DFT results

1. methylated amorphous SiO2 with 2.8 Si-CH3/nm² and 1.4 OH/nm² (model of SiOCH), (ethylcyclopentadienyl)(pyrrolyl)ruthenium adsorbed, 1.45 nm² supercell, gas pressure 10 Pa: transition-state theory on rev-vdW-DF2//r2SCAN+rVV10 (remark: not checked against measurements; one patch of a glass that a learned potential made; the slab may have a lower form) common logarithm of the fraction of sites occupied by the intact molecule at equilibrium at 250 °C, disregarding reactions -5.4